Simulation summary

| formula | space group | system | method | remark | me* [m_0] |
|---|---|---|---|---|---|
| ordered SnS0.5Te0.25Se0.25 | Pm | (001) biaxial strain, ε = +1.2% | LDA | doubtful: the k-points may have missed a band edge, or a crossing of bands | 0.37 |
| hexagonal potassium antimonide | - | 1 GPa | GLLB-SC | - | 0.26 |